Computed values

When a (20-21) slab of Cs3Bi2I6Cl3 [P-3m1, no. 164] is calculated with r²SCAN+rVV10, the γ_surf is 0.18 J/m2. When a (011) slab of DyMnOs [Imma, no. 74] is calculated with DFT (r2SCAN), the γ_surf is 1.79 J/m2.